According to r2SCAN+rVV10, the reaction Zr-O + H2O → Zr-OH + H-O of one molecule with one Zr-O bond in ZrSiO$_{4}$ (amorphous) (TS, one site selected for low E$_{TS}$: d(Zr–O) = 2.09 Å, CN(attacked Zr) = 5 O, CN(leaving O) = 3 Zr, angles to the bond 98° and 149°) (remark: a learned potential made the glass; other bonds change too; the attacked bond doesn't fully break) has a net Bader charge of the zirconium atom under attack of 2.65 e, a Bader charge q(O) of the leaving atom of -1.33 e, a net atomic charge of the molecule's O from Bader analysis of -1.33 e and a Bader charge of the transferred hydrogen of 0.62 e.
At the r2SCAN+rVV10 level, the reaction Zr-O + HCl → Zr-Cl + H-O of one molecule with one Zr-O bond in amorphous ZrO2 (at one 1.94 Å bond picked for a low transition state and for a low product, with the attacked Zr bonded to 6 O, and the leaving O to 2 Zr at an angle of 150° to the bond, before the molecule comes) (remark: a learned potential made the glass) shows a net Bader charge of the zirconium atom under attack of 2.65 e and a Bader charge q(O) of the leaving atom of -1.24 e.